Calculated properties

We ran rev-vdW-DF2//r²SCAN+rVV10 on the etch step (*N)SiF3 + *Si-F → *N-*Si + SiF4(g), where the two that stay were already bonded before the step (SiF4 leaving, with a neighbour's F; once the site has reacted with 2 HF) on β-Si3N4(0001) with 6.0 F and 6.0 NH per nm² (1.50 nm² cell) (remark: r2SCAN+rVV10 missed its lab check on barriers; a higher saddle may lie on the way; the saddle covers only part of the step) and found that its activation barrier is 2.49 eV and its overall barrier (largest rise from any state to a later one, desorption included) is 2.78 eV.
When the reaction C4H10O3P* + H2 → BuPO3H2 + H* at a full inhibitor layer of butylphosphonic acid (bound by BuPO3H2 + OH* → PC4H10O3* + H2O; 4.7 per nm²) on non-crystalline Ta2O5 with 4.7 surface OH groups per square nanometer (1.27 nm² supercell) is calculated with HSE06-D3(BJ)//r²SCAN+rVV10 (remark: r2SCAN+rVV10 missed its lab check on layers' densities and losses; one patch of a glass that a learned potential made; the reference surface relaxed to a lower form; the slab has a lower form), the activation barrier (from the adsorbed state) is 0.86 eV, the transition-state energy (relative to the separated reactants) is 0.70 eV, the reaction energy (from the separated reactants to the adsorbed products) is 0.57 eV, the reaction energy (from the separated reactants to the separated products) is 2.51 eV and the desorption energy of the gaseous product is 1.94 eV.